Crystal; Symmetry; System; Method; Remark; Result
Sr₂ZnSbP; P2₁/m, no. 11; manganese on the zinc site (Mn_Zn); r²SCAN+rVV10 with HSE06 band edges; -; "number of unpaired electrons per defect of charge 0 5; number of unpaired electrons per defect of charge -1 4"
PdAl; P213; (111) surface, ending in half a plane of Al over 3 Pd; r2SCAN; -; vacuum work function 4.6 eV
wurtzite AlN; P63mc; Y on Al's site next to interstitial H; r2SCAN; -; (+/-) level relative to the valence band maximum 2.79 eV
chalcopyrite Ga₀.₅Al₀.₅As; -; hydrogen at an interstitial site (Hᵢ), at the allowed chemical potentials that minimize its formation energy; r²SCAN with HSE06 band edges; -; midgap formation energy 1.91 eV
Cu₂ZnSiTeS₃; Cm, no. 8; hydrogen at an interstitial site (Hᵢ), at the allowed chemical potentials that minimize its formation energy; r²SCAN with HSE06 band edges; -; "defect formation energy of the +1 charge state for EF at the valence band edge 1.18 eV; defect formation energy of the -1 charge state for EF at the valence band edge 2.34 eV"
ScWN₃; P2₁/m, no. 11; dysprosium on the scandium site (Dy_Sc); HSE06; 4f levels left out; "(+/0) level relative to the valence band maximum 0.06 eV; (+/0) level's depth below the conduction band minimum 2.53 eV"
ordered Hf₀.₅Zr₀.₅O₂; Pc, no. 7; yttrium on the zirconium site paired with an oxygen monovacancy (Y_Zr–V_O), ordered alloy phase; HSE06; -; "metastable (-/2-) level relative to the valence band maximum 5.33 eV; metastable (-/2-) level's depth below the conduction band minimum 0.25 eV; metastable (2-/3-) level relative to the valence band maximum 5.22 eV; metastable (2-/3-) level's depth below the conduction band minimum 0.36 eV"
InAlSb (In fraction 0.111); F4̄3m, no. 216; random-alloy phase; r²SCAN+rVV10; -; formation enthalpy -0.2 eV per atom
4H-SiC; P63mc; Si on C's site next to a vacancy of C; HSE06; Si_C–v_C can rearrange into a lower defect; "binding energy of the complex (Si_C⁰ + V_C²⁺ -> (Si_C-V_C)²⁺, positive if bound) 0.63 eV; binding energy of the complex (Si_C⁰ + V_C⁺ -> (Si_C-V_C)⁺, positive if bound) 1.08 eV; binding energy of the complex (Si_C⁰ + V_C⁰ -> (Si_C-V_C)⁰, positive if bound) 1.52 eV; binding energy of the complex (Si_C⁰ + V_C⁻ -> (Si_C-V_C)⁻, positive if bound) 1.50 eV"
calcium cyanamide; R3̄m, no. 166; manganese on the calcium site (Mn_Ca); r²SCAN with HSE06 band edges; -; "(2+/+) level relative to the valence band maximum 0.48 eV; (2+/+) level's depth below the conduction band minimum 4.34 eV; (+/0) level relative to the valence band maximum 1.13 eV; (+/0) level's depth below the conduction band minimum 3.68 eV"
CrSn3Se6; R3; (10-11) surface, ending in Se over Sn; r²SCAN+rVV10; -; vacuum work function 5.6 eV
LiNbO3-type magnesium metastannate; -; oxygen self-interstitial (Oᵢ), at the allowed chemical potentials that minimize its formation energy; r²SCAN with HSE06 band edges; -; midgap formation energy 3.48 eV
CaRhF₆ (0001) surface; R3̄, no. 148; outermost layer 3 F, subsurface Rh, from the bulk band edges; HSE06; -; ionization potential 10.2 eV
TeSe; P1, no. 1; hydrogen at an interstitial site (Hᵢ); r²SCAN+rVV10 with HSE06 band edges; -; "(+/-) level relative to the valence band maximum 0.74 eV; (+/-) level's depth below the conduction band minimum 0.27 eV"
GeAsS; Pnna; Cl on S's site; r²SCAN+rVV10 with HSE06 band edges; further charges may be stable; "(+/-) level relative to the valence band maximum 1.63 eV; (+/-) level's depth below the conduction band minimum 0.95 eV"
Ba₆Pd₂Cu; C2/m, no. 12; -; r²SCAN+rVV10; -; magnetic moment 0.1 μ_B/atom
Zr₂AsTe₂; R3̄m, no. 166; -; r²SCAN+rVV10; -; average volume per atom 26 Å³ per atom
Na₈Ga₂O₇; P2₁/c, no. 14; sodium on the gallium site (Na_Ga), Wyckoff 4e, x = 0.19, y = 0.72, z = 0.15; r²SCAN with HSE06 band edges; further charges may be stable; "zero-phonon line for hole capture in charge state -2 2.35 eV; structural relaxation energy after a defect of charge -2 captures a hole 0.72 eV; avg. phonon energy (h⁺ capture at q = -2) 40 meV; lower-bound estimate of the Huang–Rhys parameter S for hole trapping in charge state -2 17.9; classical hole capture barrier (q = -2) 0.92 eV; luminescence band maximum for radiative capture of a hole by the defect with charge -2 1.63 eV"
ferroelectric orthorhombic hafnium oxide; -; scandium on the hafnium site (Sc_Hf); r2SCAN; -; (0/-) level relative to the valence band maximum 0.07 eV
YbCu₄Cd (111) surface; F4̄3m, no. 216; outermost layer Cd, subsurface Cu; r2SCAN; -; vacuum work function 4.3 eV
CuNbO3; C2/m; (001) surface, ending in half a plane of Cu over O; r2SCAN; -; Cu surface-atom displacement along the outward normal, referenced to the slab center -0.64 angstrom
ordered Ba₁.₅Sr₀.₅ZnWO₆; R3m, no. 160; barium monovacancy (V_Ba), under growth conditions most conducive to the defect, on the 3a site at (0, 0, 0.25); r²SCAN with HSE06 band edges; -; "defect formation energy of the +4 charge state for EF at the valence band edge 1.74 eV; defect formation energy of the +2 charge state for EF at the valence band edge 1.87 eV; defect formation energy of the +1 charge state for EF at the valence band edge 3.30 eV; defect formation energy of the 0 charge state for EF at the valence band edge 4.36 eV; defect formation energy of the -2 charge state for EF at the valence band edge 6.04 eV"
InGaO₃ II; -; nitrogen on the oxygen site (N_O), Wyckoff site 2b, x = 0, y = 0, z = 0.25; HSE06; -; FWHM at room temperature of the luminescence from hole capture by a centre of charge -1 0.72 eV
Ti0.75Ta0.25Fe2; P63/mmc; random alloy; r2SCAN; -; average volume per atom 13 Å³ per atom